When an O atom (bonded to 2 In and 1 Zn; 2.92 Å from the defect) at interstitial H (charge +1; as a hydroxyl; nearest metals In at 2.7 Å, Zn at 2.8 Å, In at 2.8 Å, In at 3.1 Å and In at 3.1 Å) in amorphous InGaZnO4 cooled from the melt at 270 K/ps is calculated with LAK on r2SCAN geometries (remark: such values missed their lab check; a learned potential made the glass; includes a lasting rearrangement of the glass), the electric quadrupole coupling constant C_Q of the O-17 nucleus is -4.62 MHz.